* NiFeB2O6 (R-3, #148): r²SCAN+U net spin moment 0.60 μB/atom
* NiRa2Te3O12 (R-3m, #166): r²SCAN+U shifted to the HSE06 gap index of refraction at 589 nm for light polarized perpendicular to the c-axis 1.95, RI at 589 nm (along c) 2.02